Within MACE-MPA-0 (machine-learned potential), Sr4Pt3AuAs4 (strontium platinum gold arsenide) [P63/mmc, hexagonal] is found to have a bulk elastic modulus of 71 GPa.

NiCu2Al4 intermetallic [R3m, rhombohedral] was studied in MACE-MPA-0 (machine-learned potential), where its bulk elastic modulus equals 106 GPa.

Within LDA, Mg2SiGeO6 [R3, rhombohedral] is found to have a bulk elastic modulus of 204 GPa.

Be2BrCl3 [Cm, monoclinic] was studied in PBE+D3(BJ), where its bulk elastic modulus equals 11 GPa.

Zr3RuW2Si3 [Amm2] was studied in MACE-MPA-0 (machine-learned potential), where its bulk elastic modulus equals 189 GPa.

Co3Ta3Ge2Si [P-62m, hexagonal] was studied in SevenNet-l3i5 (machine-learned potential), where its bulk elastic modulus equals 205 GPa.

Within PET-OMAD-S (machine-learned potential), Y2Al3SnSi (yttrium aluminum tin silicide) [Cm, monoclinic] is found to have a bulk elastic modulus of 76 GPa.

Within SevenNet-0 (machine-learned potential), Fe2GeSi [P21, monoclinic] is found to have a bulk elastic modulus of 138 GPa.